First-principles data

ZrMoIr2Si2 (space group Pmn21), Ni substituting for Ir (site 1 of 2), 1 in 8 | DFT-r2SCAN | lattice constant a 3.780 Å | b 6.455 Å | unit-cell parameter c 7.317 Å | average distance from the impurity site to the 4 nearest atoms 2.409 Å | relative change in volume per atom -1.040 %
NaCl-type yttrium monoarsenide | DFT-PBEsol | lattice constant a 5.750 Å | crystal density 5.723 g/cm3 | average nearest-neighbor distance ⟨d_NN⟩ 2.875 Å | mean As–neighbor distance (6 nearest neighbors) 2.875 Å [observed: a = 5.786 Å (NaCl type), density = 5.59 g/cm³ (298 K)]
wurtzite cadmium(II) sulfide (space group P63mc) | DFT-r2SCAN | lattice constant a 4.168 Å | unit-cell parameter c 6.773 Å | crystal density 4.709 g/cm3 | average nearest-neighbor distance ⟨d_NN⟩ 2.547 Å | minimum distance between any two atoms 2.547 Å [observed: a = 4.137, c = 6.716 Å (hexagonal), density = 4.82 g/cm³ (greenockite, hexagonal)]
TiO (space group P-62m), Bi substituting for Ti (6-fold site), 1 in 18 | DFT-PBE | lattice constant a 5.062 Å | unit-cell parameter c 2.969 Å | average distance from the impurity site to the 6 nearest atoms 2.382 Å | relative change in volume per atom 4.825 %
Hf3CN2 (space group P-3m1), B-for-N substitution (BN), doped with 12.5% boron | DFT-PBEsol | lattice constant a 3.225 Å | unit-cell parameter c 7.878 Å | average distance from the impurity site to the 6 nearest atoms 2.288 Å | relative change in volume per atom 1.621 %
CuAlH4 (space group Cmmm) | DFT-PBE | lattice constant a 5.979 Å | b 6.278 Å | unit-cell parameter c 2.667 Å | crystal density 3.137 g/cm3 | average nearest-neighbor distance ⟨d_NN⟩ 1.790 Å | minimum distance between any two atoms 1.785 Å
MoNbS2Se2 (space group P-6m2) | PBE+D3(BJ) | lattice constant a 3.278 Å | unit-cell parameter c 12.36 Å
W (space group Im-3m) | DFT-PBE | lattice constant a 3.186 Å | crystal density 18.89 g/cm3 | average nearest-neighbor distance ⟨d_NN⟩ 2.759 Å | mean W–neighbor distance (8 nearest neighbors) 2.759 Å [observed: a = 3.165 Å (cubic, 293 K, asymmetric X-ray film method), density = 19.3 g/cm³ (bcc, wire)]
ReMo3S6Se2 (space group Cm) | PBE+D3(BJ) | lattice constant a 25.06 Å | b 3.159 Å | unit-cell parameter c 5.511 Å | β (conventional cell) 102.4 °
Cd2SrAs2 (space group P-3m1), Na-for-Sr substitution (NaSr), +1.2% biaxial strain in the (0001) plane (indexed on the ordered cell), 1 in 6 | DFT-PBEsol | lattice constant a 4.495 Å | unit-cell parameter c 7.269 Å | average distance from the impurity site to the 6 nearest atoms 3.157 Å | relative change in volume per atom -0.066 %
bismuth oxyselenide (space group I4/mmm), Ge-for-Bi substitution (GeBi), substitution level 1/10 | DFT-PBE | lattice constant a 3.899 Å | unit-cell parameter c 12.39 Å | average distance from the impurity site to the 4 nearest atoms 2.014 Å | relative change in volume per atom -1.575 %
boron nitride, (110)-cut slab, approximately 9 Å thick | DFT-PBE | lattice constant a 2.564 Å | b 3.626 Å | average nearest-neighbor distance ⟨d_NN⟩ 1.527 Å | z_max − z_min of the atomic positions 7.686 Å